Calculated properties

Formula  Case  Theory  Remark  Result
α-cristobalite SiO2(101) slab with a surface concentration of 4.9 Cl atoms per nm²  etch step (*O)3SiCl + H2O(g) → (*O)3Si(OH) + HCl(g) (H2O replacing Cl), 1.63 nm^2 surface supercell  transition-state theory on RPBE//r²SCAN+rVV10  r2SCAN+rVV10 missed its lab check on barriers; a higher saddle may lie on the way  log10 of the pseudo-first-order rate constant in s⁻¹ per free site, from the gas at 1 Torr and 25 °C -16.7; log10 of the pseudo-first-order rate constant in s⁻¹ per free site, from the gas at 1 Torr and 250 °C -8.6; log10 of the pseudo-first-order rate constant in s⁻¹ per free site, from the gas at 1 Torr and 600 °C -4.3
2×1 reconstruction of the clean Si(001) surface  reaction NH3(g) → NH2* + H* (dissociative adsorption) at the two atoms of one dimer (bare Si and bare Si), periodic surface cell, 2.36 nm²  transition-state theory on RPBE//r²SCAN+rVV10  r2SCAN+rVV10 missed its lab check on barriers  lg(r/s⁻¹) per free surface site, gas → TS, 1 Torr, 1000 °C 3.0; lg(k/s⁻¹), adsorbed state → TS, at 400 °C 6.6; lg(k/s⁻¹), adsorbed state → TS, at 600 °C 8.0; lg(k/s⁻¹), adsorbed state → TS, at 800 °C 8.9; lg(k/s⁻¹), adsorbed state → TS, at 1000 °C 9.6
bare Si(001)-2×1 surface with one P atom occupying the closest equivalent top-layer position that has no bond to the site  reaction SiH3CH3(g) → SiH2CH3* + H* (dissociative adsorption) at the two atoms of one dimer (bare Si and bare Si), periodic surface cell, 2.36 nm²  transition-state theory on RPBE//r²SCAN+rVV10  r2SCAN+rVV10 missed its lab check on barriers  lg(r/s⁻¹) per free surface site, gas → TS, 1 Torr, 400 °C -1.0; lg(r/s⁻¹) per free surface site, gas → TS, 1 Torr, 600 °C -0.3; lg(r/s⁻¹) per free surface site, gas → TS, 1 Torr, 800 °C 0.1; lg(r/s⁻¹) per free surface site, gas → TS, 1 Torr, 1000 °C 0.5
Ge(100)-(2×1), with one H on each dimer atom  etch step (*Ge)2(*GeH)GeH + HCl(g) → (*Ge)2(*GeH)GeCl + H2(g) (HCl replacing H), 1.28 nm² cell  transition-state theory on rev-vdW-DF2//r²SCAN+rVV10  r2SCAN+rVV10 missed its lab check on barriers  common logarithm of the rate in s⁻¹ per empty site for crossing the barrier from the gas at 1 Torr and 25 °C -10.0; common logarithm of the rate in s⁻¹ per empty site for crossing the barrier from the gas at 1 Torr and 250 °C -4.0; common logarithm of the rate in s⁻¹ per empty site for crossing the barrier from the gas at 1 Torr and 600 °C -0.7; log₁₀[k(25 °C)/s⁻¹] for reaction from the adsorbed complex -4.0; log₁₀[k(250 °C)/s⁻¹] for reaction from the adsorbed complex 3.2
clean Si0.5Ge0.5(001)-2×1, strained to the lattice of Si (−2.0%)  reaction Si2H6(g) → Si2H5* + H* (dissociative adsorption) at the two atoms of one dimer (bare Si and bare Si), 2.36 nm² cell  transition-state theory on RPBE//r²SCAN+rVV10  r2SCAN+rVV10 missed its lab check on barriers; one random arrangement of the alloy  lg(r/s⁻¹) per free surface site, gas → TS, 1 Torr, 400 °C -2.3; lg(r/s⁻¹) per free surface site, gas → TS, 1 Torr, 600 °C -1.5; lg(r/s⁻¹) per free surface site, gas → TS, 1 Torr, 800 °C -1.0; lg(r/s⁻¹) per free surface site, gas → TS, 1 Torr, 1000 °C -0.6
adsorbate-free m-HfO2(-111)  etch step CHF3(g) → CF2 (near the surface, with no covalent bond to it) + F (on 1 Hf) + H (on 1 O) (CHF3 breaking its C-F bond), 1.31 nm^2 surface supercell  transition-state theory on ωB97M-V//r²SCAN+rVV10  not checked against measurements; a lower path may exist  log10 of the pseudo-first-order rate constant in s⁻¹ per free site, from the gas at 1 Torr and 250 °C -1.5; log10 of the pseudo-first-order rate constant in s⁻¹ per free site, from the gas at 1 Torr and 600 °C 0.2; log10 of the rate coefficient in s⁻¹ for crossing the activation barrier from the adsorbed state, 25 °C -4.8; log10 of the rate coefficient in s⁻¹ for crossing the activation barrier from the adsorbed state, 250 °C 2.9; log10 of the rate coefficient in s⁻¹ for crossing the activation barrier from the adsorbed state, 600 °C 7.1
bare Cu(100)  etch step NF3(g) → F (on 2 Cu) + NF2 (on 3 Cu) (NF3 breaking its N-F bond), 1.01 nm² cell  transition-state theory on r²SCAN+rVV10  not checked against measurements  log10 of the pseudo-first-order rate constant in s⁻¹ per free site, from the gas at 1 Torr and 25 °C 4.4; log10 of the pseudo-first-order rate constant in s⁻¹ per free site, from the gas at 1 Torr and 250 °C 3.6; log10 of the pseudo-first-order rate constant in s⁻¹ per free site, from the gas at 1 Torr and 600 °C 3.5; log10 of the rate coefficient in s⁻¹ for crossing the activation barrier from the adsorbed state, 25 °C 10.8; log10 of the rate coefficient in s⁻¹ for crossing the activation barrier from the adsorbed state, 250 °C 11.7; log10 of the rate coefficient in s⁻¹ for crossing the activation barrier from the adsorbed state, 600 °C 12.2
2×1 reconstruction of the clean Si(001) surface  reaction SiH4(g) → SiH3* + H* (dissociative adsorption; SiH3 goes to the C atom and H to the Si atom) at the two atoms of one dimer (bare Si and bare C), periodic surface cell, 2.36 nm²  transition-state theory on rev-vdW-DF2//r²SCAN+rVV10  r2SCAN+rVV10 missed its lab check on barriers  lg(r/s⁻¹) per free surface site, gas → TS, 1 Torr, 400 °C 3.1; lg(r/s⁻¹) per free surface site, gas → TS, 1 Torr, 600 °C 3.0; lg(r/s⁻¹) per free surface site, gas → TS, 1 Torr, 800 °C 3.0; lg(r/s⁻¹) per free surface site, gas → TS, 1 Torr, 1000 °C 3.1; lg(k/s⁻¹), adsorbed state → TS, at 400 °C 10.8